DFT results

formula & symmetry & system & theory & remark & result \\
\hline
amorphous InGaZnO₄ generated with a cooling rate of 270 K/ps & - & Ga atom (bonded to 4 O; 3.21 Å from the defect) at interstitial H (charge -1; as H on metal; nearest metals Zn at 1.7 Å, Zn at 1.7 Å, Zn at 2.4 Å, Zn at 2.5 Å and Zn at 3.0 Å) & LAK on r²SCAN geometries & such values missed their lab check; a learned potential made the glass; usually not the lowest form at this charge & quadrupole interaction constant C_Q of the ⁷¹Ga nucleus 20.1 MHz \\
4H-SiC(0001) slab whose top-layer Si atoms are each capped with a single H & - & etch step (*C)3SiH + Br(g) → (*C)3Si• + HBr(g) (Br• taking H), 0.98 nm² cell & rev-vdW-DF2//r²SCAN+rVV10 & not checked against measurements; on the hexagonally stacked one of this polytype's two terraces; without the halogen atom's spin-orbit coupling & adsorption energy E_ads before reaction (negative = exothermic) -0.65 eV; E_rxn (non-interacting products minus non-interacting reactants) -0.07 eV \\
gas-phase dissociation ZnH(SMe)⁺ → Zn(SMe)⁺ + H & - & - & ωB97M-V//ωB97X-D3(BJ) & not checked against measurements & dissociation energy (T = 0 K) 2.36 eV \\
L12 ScGa₃ & - & - & LAK & not checked against measurements & ρλ at constant λ 9.77 ×10⁻¹⁶ Ω m² \\
a single Rh adatom at an A step (with a square microfacet), with Sb in every second site of its edge, of Rh(111) & - & - & DFT-PBEsol & the same calculation in r2SCAN+rVV10 missed its lab check on metal adatoms; the added element's arrangement is assumed; one such structure, met by chance & free-atom-referenced adsorption energy once the atom has entered or restructured the surface -6.832 eV \\
Au & Fm-3m & Zr on Au's site at the top of the slip by 1/6[11-2] on (111) & DFT-r2SCAN & - & net atomic charge of Zr from Bader analysis, site nearest the fault plane 1.92 e; dNN(Zr), site closest to fault plane 2.855 Å; zirconium Bader net charge away from the fault (bulk-like site) 1.91 e; shortest interatomic distance to Zr at a site far from the fault 2.903 Å; relaxation volume at a bulk-like site far from the fault plane 3.6 Å³ \\
Re(0001) with a terrace Cl coverage of 1.0 nm⁻² & - & etch step *Re + *Cl → ReCl(g) (the Re is an adatom, and takes Cl from the terrace), 1.05 nm² cell & transition-state theory on RPBE//r²SCAN+rVV10 & not checked against measurements; the products lie above the transition state & log10 of the rate constant for crossing the barrier (in s⁻¹) at 25 °C 3.6; log10 of the rate constant for crossing the barrier (in s⁻¹) at 250 °C 7.7; log10 of the rate constant for crossing the barrier (in s⁻¹) at 600 °C 9.9 \\
clean Al(111) surface & - & Cl atom (bonded to Al of the surface) of adsorbed atomic Cl, coverage 0.91 per nm² & r²SCAN on r²SCAN+rVV10 geometries & - & Cl Bader charge (ground state) -0.83 e; q_Bader(Cl) with the core hole (hole charge included) -0.10 e; core-hole-induced increase in the adsorbate's Bader electron count (overestimates CT) 0.27 \\